Calculated properties

Q: What does CCSD(T)//ωB97X-D3(BJ) give for the gas-phase dissociative ionization e⁻ + BMe2(OiPr) → BMe(OiPr)⁺ + CH3 + 2 e⁻ (remark: not checked against measurements)?
A: The 0 K thermochemical limit for the reaction is 9.80 eV.

Q: What does ωB97M-V//ωB97X-D3(BJ) give for the reaction RhH2Cl⁺(g, rearranged) → RhHCl(g) + H⁺(g) (remark: not checked against measurements; a ground state's spin is unsure)?
A: The dissociation energy D_0 is 6.91 eV.

Task: estimate the RPBE result for Os grown pseudomorphically on W(100) (remark: the same calculation in r2SCAN+rVV10 missed its lab check on wetting).
Answer: ΔE per atom for adding monolayer 1 from unstrained bulk metal (< 0 for wetting) -0.51 eV, energy cost per atom of growing monolayer 2 from strain-free bulk metal 1.14 eV, energy cost per atom of growing monolayer 3 from strain-free bulk metal 0.73 eV, change in surface energy on adding the first monolayer, relative to the bulk metal -0.81 J m-2, per-atom atomization energy of the first adsorbed monolayer, to free atoms and the bare substrate 8.11 eV and burial energy per atom of the first monolayer, below the substrate's top layer 0.91 eV

Task: estimate the DFT (r2SCAN) result for an O atom (bonded to 2 In and 1 Ga at 1.83 to 2.12 Å) in amorphous phase of InGaZnO4 (3 K/ps quench) (quenched sample no. 5, free of defects) (remark: such values missed their lab check; a learned potential made the glass).
Answer: ¹⁷O C_Q 3.90 MHz and quadrupolar asymmetry parameter η_Q 0.37